Relaxed structures from a DFT study of Si on Ga's site near the interface of Si3N4 on the polar faces of Al0.25Ga0.75N

They can include metastable forms and reference structures, such as a clean host or a free molecule. Learned potentials proposed many of the starting structures, and made any amorphous part.

A periodic cell (Al40Ga109H42N292Si101, charge +1), relaxed in HSE06:
584
Lattice="11.0371 11.4701 0 -11.9201 11.4701 0 -0.3003 -0.2072 23.7841" pbc="T T T"
H -4.199 10.322 0.018
H 7.277 10.307 0.015
N -1.261 1.219 0.485
N 0.045 6.626 0.531
N -1.728 12.673 0.47
N -0.404 18.101 0.533
N -2.281 4.412 0.688
N -2.751 15.878 0.674
N 2.128 8.853 0.838
N -0.916 9.677 0.819
N -7.179 11.092 0.779
N 4.302 11.067 0.766
N 6.556 13.447 0.799
N -4.956 13.459 0.8
N 3.392 14.182 0.83
N 0.31 14.989 0.833
N -5.836 16.5 0.76
N 5.657 16.494 0.766
N 1.682 20.369 0.838
N -1.361 21.152 0.819
N 0.908 3.581 0.879
N -3.175 7.372 0.915
N -6.236 8.045 0.91
N 5.208 8.002 0.903
N -10.281 11.882 0.937
N -8.203 14.301 0.863
N -3.623 18.842 0.91
N 3.049 5.639 1.049
N -4.011 10.425 1.003
N 7.461 10.409 1.002
N 1.195 11.871 0.951
N 2.661 17.274 0.959
Ga -3.186 13.969 1.235
Ga -1.346 7.862 1.332
Al -2.228 10.969 1.312
Al 9.245 10.965 1.315
Al -0.035 13.142 1.349
Ga 8.302 13.969 1.252
Ga -1.784 19.326 1.328
Al 0.422 1.668 1.362
Ga -0.514 4.889 1.4
Ga -3.641 5.573 1.446
Ga 1.768 7.02 1.384
Al 0.84 10.173 1.415
Ga -5.383 11.746 1.428
Ga 6.094 11.741 1.42
Ga -8.568 12.357 1.434
Ga 2.919 12.361 1.429
Ga -6.232 14.684 1.405
Ga 5.247 14.658 1.396
Ga -0.967 16.338 1.391
Ga -4.082 17.046 1.439
Ga 1.346 18.517 1.371
Al 0.394 21.653 1.412
Si 2.576 4.073 1.49
Al 4.751 6.229 1.454
Ga -4.493 8.633 1.541
Ga 6.969 8.616 1.534
Ga -7.581 9.329 1.492
Ga 3.897 9.326 1.49
Ga 2.139 15.563 1.455
Al 4.324 17.737 1.451
N -2.252 10.933 3.229
N 9.222 10.931 3.229
N -3.135 13.982 3.243
N 0.355 1.746 3.264
N 2.561 4.02 3.259
N -0.512 4.84 3.305
N -1.377 7.835 3.289
N 0.861 10.063 3.321
N -0.085 13.22 3.265
N 8.35 13.983 3.253
N -0.96 16.312 3.303
N -1.822 19.307 3.287
N 0.417 21.544 3.32
N -3.652 5.545 3.366
N 4.809 6.315 3.359
N 1.734 7.095 3.357
N -4.531 8.612 3.448
N 6.937 8.603 3.441
N -7.583 9.319 3.416
N 3.893 9.313 3.411
N -5.395 11.674 3.37
N 6.082 11.67 3.366
N -8.43 12.419 3.37
N 3.05 12.42 3.376
N -6.268 14.792 3.352
N 5.219 14.787 3.353
N 2.132 15.521 3.4
N -4.101 17.014 3.36
N 4.385 17.797 3.37
N 1.288 18.58 3.366
Al 3.036 5.817 3.902
Ga -0.934 9.645 3.929
Ga -10.237 11.903 3.921
Ga 1.244 11.91 3.911
Ga -1.823 12.709 3.935
Ga 9.647 12.701 3.939
Ga -4.919 13.478 3.928
Ga 6.551 13.478 3.928
Ga -2.718 15.753 3.947
Al 2.598 17.296 3.917
Ga -1.377 21.111 3.927
Ga 0.78 3.503 3.952
Ga -2.284 4.283 3.953
Ga -0.041 6.606 3.995
Ga -3.152 7.34 3.979
Al -6.264 8.074 4.013
Al 5.208 8.073 4.009
Al 2.139 8.848 3.993
Ga -4.024 10.431 3.969
Ga 7.446 10.426 3.964
Ga -7.132 11.133 4.033
Ga 4.341 11.14 4.031
Ga -8.008 14.201 3.977
Ga 3.459 14.221 3.985
Ga 0.361 14.986 3.961
Al -5.832 16.524 3.974
Al 5.644 16.522 3.973
Ga -0.477 18.073 3.989
Ga -3.592 18.809 3.974
Al 1.695 20.318 3.994
N 2.991 5.818 5.817
N 2.557 17.309 5.843
N -1.382 1.222 5.888
N 0.782 3.54 5.894
N -2.226 4.295 5.897
N -0.032 6.553 5.935
N -3.144 7.356 5.911
N -6.287 8.126 5.89
N 5.186 8.117 5.885
N -9.316 8.849 5.893
N 2.163 8.839 5.89
N -0.945 9.646 5.877
N 7.419 10.447 5.914
N -4.057 10.452 5.918
N -10.227 11.926 5.885
N 1.251 11.923 5.884
N -1.826 12.694 5.887
N -4.937 13.427 5.895
N 6.545 13.422 5.897
N -8.036 14.221 5.905
N 3.452 14.215 5.925
N 0.331 15.009 5.914
N -2.672 15.766 5.894
N -5.817 16.509 5.852
N 5.665 16.508 5.857
N -0.475 18.024 5.937
N -3.588 18.826 5.907
N -1.387 21.117 5.876
N -7.113 11.128 5.979
N 4.366 11.121 5.979
Ga -2.72 2.492 6.512
Ga 2.565 4.042 6.53
Al -0.497 4.796 6.518
Ga -3.607 5.554 6.498
Ga -6.707 6.316 6.514
Ga 4.768 6.311 6.509
Al 1.721 7.083 6.484
Ga -1.369 7.871 6.534
Ga -4.505 8.641 6.505
Ga 6.972 8.637 6.502
Al -7.586 9.36 6.522
Al 3.892 9.358 6.52
Ga -10.65 10.138 6.547
Ga 0.83 10.14 6.545
Ga -2.269 10.913 6.542
Ga 9.208 10.909 6.541
Al -5.373 11.679 6.53
Al 6.104 11.677 6.529
Ga -3.159 13.965 6.511
Ga -6.255 14.725 6.528
Ga 5.224 14.724 6.532
Ga 2.126 15.517 6.519
Al -0.938 16.266 6.52
Ga -4.047 17.024 6.496
Al 1.279 18.558 6.488
Ga -1.809 19.338 6.531
Ga 0.383 1.73 6.552
Ga -8.47 12.429 6.561
Ga 3.009 12.429 6.561
Ga -0.058 13.202 6.553
N -0.485 4.783 8.41
N -3.651 5.549 8.431
N 1.728 7.086 8.371
N -4.534 8.623 8.447
N 6.942 8.621 8.444
N -7.558 9.326 8.41
N 3.921 9.323 8.408
N -5.385 11.683 8.432
N 6.094 11.681 8.431
N -0.931 16.256 8.415
N -4.096 17.019 8.428
N 1.283 18.562 8.377
N 0.416 1.698 8.518
N -2.722 2.497 8.451
N 2.609 4.001 8.478
N -6.653 6.312 8.472
N 4.821 6.308 8.465
N -1.373 7.905 8.472
N -10.635 10.187 8.515
N 0.845 10.184 8.514
N -2.268 10.91 8.491
N 9.209 10.91 8.49
N -8.498 12.469 8.518
N 2.98 12.466 8.521
N -0.026 13.166 8.522
N -3.165 13.968 8.45
N -6.294 14.749 8.482
N 5.189 14.75 8.488
N 2.168 15.474 8.478
N -1.817 19.376 8.47
Ga -2.28 4.306 9.027
Ga -0.039 6.597 9.023
Ga -3.166 7.355 9.017
Al -6.257 8.086 9.028
Al 5.22 8.084 9.026
Ga -2.722 15.776 9.027
Al -5.816 16.498 9.048
Ga -0.481 18.068 9.024
Ga -3.608 18.825 9.014
Ga -1.393 1.231 9.107
Ga 0.841 3.51 9.133
Al -5.374 5.029 9.051
Ga 3.02 5.81 9.093
Ga -9.326 8.852 9.108
Ga 2.153 8.851 9.106
Ga -4.053 10.405 9.085
Ga 7.424 10.404 9.084
Ga -7.168 11.129 9.064
Ga 4.309 11.129 9.062
Ga -1.833 12.702 9.107
Ga -4.941 13.465 9.09
Ga 6.537 13.465 9.091
Al -8.024 14.223 9.105
Al 3.454 14.224 9.101
Ga 0.401 14.982 9.128
Ga 2.579 17.281 9.089
Ga -0.92 9.689 9.19
Al -10.205 11.919 9.163
Al 1.274 11.919 9.163
Ga -1.363 21.159 9.189
N -2.283 4.31 10.949
N -5.351 4.997 10.944
N -0.018 6.637 10.945
N -3.137 7.378 10.923
N -6.268 8.082 10.915
N 5.21 8.079 10.912
N -2.726 15.78 10.95
N -5.794 16.466 10.941
N -0.46 18.109 10.947
N -3.579 18.847 10.921
N -1.411 1.292 11.049
N 2.963 5.837 11.036
N -4.05 10.409 11.047
N 7.429 10.407 11.046
N -7.214 11.045 11.003
N 4.265 11.042 11.001
N -1.853 12.763 11.049
N -8.019 14.232 11.001
N 3.46 14.232 11
N 2.522 17.309 11.036
N 0.819 3.493 11.125
N -9.303 8.804 11.075
N 2.176 8.801 11.072
N -10.236 11.919 11.084
N 1.243 11.918 11.084
N -4.884 13.449 11.059
N 6.596 13.448 11.06
N 0.378 14.964 11.124
N -0.923 9.751 11.206
N -1.365 21.221 11.207
Ga -0.512 4.862 11.527
Ga -0.952 16.332 11.525
Al 0.353 1.704 11.646
Al -2.693 2.576 11.576
Ga -3.619 5.617 11.581
Ga -6.697 6.269 11.558
Ga 4.782 6.267 11.559
Ga -1.382 7.896 11.602
Ga -4.497 8.592 11.565
Ga 6.981 8.591 11.562
Al -7.554 9.262 11.6
Al 3.925 9.26 11.598
Ga -5.456 11.636 11.594
Ga 6.022 11.635 11.592
Al -0.088 13.176 11.644
Al -3.134 14.047 11.576
Ga -6.253 14.696 11.629
Ga 5.226 14.696 11.627
Ga -4.06 17.086 11.58
Ga -1.824 19.366 11.601
Al 1.667 7.069 11.675
Ga -8.448 12.432 11.705
Ga 3.032 12.432 11.702
Al 1.226 18.539 11.675
Ga 2.603 4.054 11.785
Ga -2.349 11.025 11.753
Ga 9.129 11.024 11.753
Ga 2.162 15.525 11.781
Ga -10.539 10.114 11.865
Ga 0.941 10.114 11.863
H 0.24 1.508 13.225
H -0.204 12.977 13.223
H -8.225 12.587 13.286
H 3.262 12.587 13.284
N -2.534 2.946 13.382
N 6.975 8.274 13.45
N -5.823 11.499 13.428
N 5.655 11.497 13.425
N -2.978 14.416 13.382
N -0.682 5.198 13.453
N -3.402 5.767 13.495
N -6.469 6.104 13.455
N 5.009 6.101 13.455
N 1.387 7.156 13.547
N -1.493 7.811 13.495
N -4.504 8.277 13.452
N -1.124 16.669 13.452
N -3.844 17.236 13.494
N 0.946 18.629 13.548
N -1.935 19.281 13.494
N -7.426 8.688 13.554
N 4.053 8.686 13.551
N 2.949 4.278 13.662
N -6.349 14.609 13.734
N 5.13 14.61 13.732
N 2.508 15.751 13.659
N -9.91 9.835 13.816
N 1.57 9.833 13.812
N -2.899 11.476 13.808
N 8.58 11.476 13.806
H -0.018 4.535 13.877
Si -2.326 4.566 13.929
H -7.22 9.621 13.944
H 4.26 9.619 13.94
H -5.378 14.864 13.945
H 6.1 14.865 13.944
Si -2.768 16.035 13.928
H -0.459 16.005 13.876
Si -3.089 7.409 14.007
Si -5.995 7.614 14.042
Si 5.485 7.613 14.041
Si -3.53 18.878 14.006
Si -0.219 6.84 14.114
Si -0.661 18.311 14.114
Si -7.371 16.122 14.218
Si 4.108 16.124 14.216
H 0.452 2.654 14.311
Si 2.379 8.348 14.312
H 0.013 14.124 14.308
Si 1.936 19.82 14.315
H -2.16 10.985 14.359
H 9.319 10.984 14.358
Si -4.521 11.197 14.491
Si 6.957 11.197 14.488
Si -6.304 12.827 14.46
Si 5.172 12.827 14.455
Si -3.075 13.199 14.568
Si 8.403 13.199 14.567
N 0.555 3.394 15.014
N 0.116 14.865 15.011
Si 2.175 3.909 15.129
Si -10.579 10.611 15.113
Si 0.9 10.61 15.107
Si 1.734 15.382 15.126
N -4.654 12.863 15.155
N 6.824 12.863 15.151
N -10.389 12.282 15.387
N 1.09 12.282 15.38
N -0.803 10.66 15.529
N -1.245 22.132 15.534
N -2.274 4.321 15.596
N -2.714 15.79 15.595
N -3.02 7.858 15.714
N -8.55 14.221 15.716
N 2.93 14.223 15.711
N -3.46 19.327 15.713
N -1.377 1.845 15.768
N -5.795 7.663 15.755
N 5.686 7.66 15.752
N -4.891 10.187 15.793
N 6.588 10.185 15.787
N -7.256 11.954 15.774
N 4.222 11.954 15.77
N -1.816 13.314 15.767
N -0.39 6.793 15.867
N 4.259 16.315 15.949
N -0.831 18.264 15.867
Si -0.862 3.466 16.027
N -8.673 8.057 16.009
N 2.806 8.053 16.005
Si -1.301 14.936 16.025
N -7.22 16.312 15.951
Si -0.094 0.818 16.137
Si -0.534 12.286 16.134
Si 2.586 12.661 16.144
H -2.442 5.111 16.201
Si -8.892 12.659 16.15
H -2.879 16.582 16.2
N 1.945 5.258 16.259
Si -4.448 8.595 16.292
Si 7.032 8.595 16.288
N 1.504 16.731 16.256
Si -1.677 7.588 16.747
Si -7.109 7.941 16.749
Si 4.371 7.939 16.744
N 1.283 10.028 16.745
Si -2.117 19.059 16.747
N -10.197 10.031 16.753
Si -6.211 10.875 16.778
Si 5.269 10.876 16.774
Si -7.386 14.823 16.847
Si 4.093 14.825 16.843
H -5.51 13.531 16.933
H 5.972 13.535 16.926
Si 0.488 5.758 17.005
Si 0.048 17.229 17.006
Si 3.438 5.403 17.058
Si -0.367 10.206 17.147
Si 2.997 16.875 17.058
Si -0.809 21.679 17.152
Si -8.972 9.171 17.448
Si 2.509 9.171 17.441
N -7.239 9.587 17.384
N 4.241 9.586 17.375
N -0.414 4.224 17.47
N -0.855 15.693 17.468
N -6.232 13.84 17.589
N 5.249 13.841 17.581
H -4.673 6.061 17.703
H -5.112 17.53 17.7
N -1.18 8.921 17.787
N -9.318 12.835 17.8
N 2.152 12.837 17.79
N -1.625 20.394 17.789
N -0.145 0.325 17.863
N -2.081 6.441 17.945
N -0.586 11.79 17.858
N -2.519 17.91 17.944
N 4.052 6.713 17.952
N -4.403 8.777 18.01
N 7.08 8.778 18.005
N -5.082 11.599 18.039
N 6.402 11.601 18.031
N 3.61 18.185 17.956
N 3.499 4.017 18.069
N 3.058 15.489 18.065
H -9.88 12.1 18.199
H 1.588 12.104 18.19
N 0.601 6.754 18.442
N 0.162 18.227 18.441
H -3.161 13.62 18.495
H 8.301 13.628 18.534
Si -3.551 6.005 18.654
Si -4.113 10.369 18.733
Si 7.367 10.371 18.728
Si -3.989 17.474 18.65
Si -9.246 14.213 18.803
Si 2.234 14.212 18.797
Si -1.416 3.904 18.907
Si -1.858 15.37 18.906
N -1.83 2.223 18.986
Si -6.01 12.761 19.015
Si 5.465 12.761 19.008
N -2.27 13.688 18.978
N -3.121 4.444 19.205
Si -0.914 6.526 19.227
N -9.371 8.859 19.191
N 2.11 8.856 19.18
N -3.566 15.91 19.201
Si -1.351 17.994 19.227
Si -1.118 0.695 19.273
Si -1.556 12.164 19.272
N -2.504 10.681 19.353
N 8.975 10.684 19.357
Si -1.37 9.308 19.484
Si -1.814 20.778 19.487
Si -4.984 8.137 19.572
Si 6.503 8.136 19.567
Si 4.272 6.296 19.669
Si 3.829 17.761 19.675
N 1.291 3.047 19.822
Si 1.603 7.28 19.781
N -6.939 11.436 19.835
N 4.542 11.417 19.812
N 0.861 14.511 19.825
Si 1.16 18.746 19.788
N -0.549 4.993 19.94
N -0.988 16.459 19.933
N -8.132 13.79 20.017
N 3.373 13.777 19.985
N -6.501 16.393 20.043
N 4.986 16.389 20.038
N 2.562 5.877 20.127
N -3.983 6.876 20.106
N -6.589 7.94 20.129
N 4.897 7.939 20.12
N 2.12 17.342 20.129
N -4.422 18.341 20.102
N -1.581 7.786 20.173
N -4.845 9.766 20.174
N 6.644 9.765 20.171
N -5.534 13.97 20.232
N 5.958 13.965 20.225
N -2.022 19.255 20.171
Si -4.369 4.062 20.298
Si -4.819 15.539 20.292
N -0.024 9.9 20.435
Si -9.764 10.078 20.425
Si 1.721 10.074 20.419
N -9.784 11.806 20.374
N 1.701 11.799 20.359
N -0.47 21.374 20.439
Si 1.127 4.677 20.459
Si 0.685 16.138 20.467
Si 4.789 9.753 20.648
Si 4.456 14.848 20.613
Si -7.031 14.854 20.619
Si -6.695 9.76 20.658
Si -8.154 12.223 20.681
Si 3.333 12.214 20.653
Si 1.121 1.619 20.898
Si 0.689 13.079 20.903
N -0.493 0.954 21.002
H -0.381 10.711 20.951
N -0.93 12.415 20.996
H -0.83 22.181 20.959
Si -2.789 7.391 21.318
H 0.153 8.242 21.347
Si -3.227 18.853 21.318
N 0.699 7.382 21.402
N 0.254 18.842 21.404
H -0.295 19.699 21.352
N -8.338 9.918 21.524
N 3.144 9.894 21.516
Si -4.216 10.105 21.769
Si 7.269 10.101 21.767
N -4.112 4.319 22.041
N -3.548 11.759 22.012
N 7.948 11.756 22.044
N -4.573 15.801 22.034
N 0.795 4.856 22.183
N -1.93 6.044 22.219
N 8.203 8.75 22.178
N -3.28 8.756 22.18
N 0.332 16.304 22.182
N -2.377 17.506 22.213
N -5.948 10.17 22.263
N 5.537 10.157 22.254
H -4.357 12.316 22.303
N 3.628 12.414 22.332
N -7.415 15.131 22.284
N 4.075 15.117 22.272
Si -1.646 1.262 22.388
N 1.663 2.315 22.392
N -1.32 3.053 22.435
H -5.991 6.14 22.398
H 5.469 6.154 22.403
H 7.146 12.296 22.384
N -7.87 12.438 22.373
Si -2.108 12.732 22.369
N 1.228 13.772 22.394
N -1.812 14.51 22.381
Si -0.167 6.255 22.48
Si -0.61 17.713 22.491
Si -2.505 4.42 22.697
Si -2.96 15.881 22.685
Si -7.428 10.846 22.811
Si 4.053 10.831 22.799
Si -6.148 16.23 22.785
Si 5.333 16.218 22.794
Si 0.405 3.383 22.905
Si -8.526 13.922 22.892
Si 2.983 13.886 22.892
Si -0.071 14.824 22.893
H 1.891 8.644 23.601
H -1.27 9.452 23.581
H 1.451 20.146 23.602
H -1.715 20.923 23.581
H -3.53 7.327 23.69
H -6.507 7.886 23.674
H 4.947 7.856 23.669
H -3.97 18.799 23.685
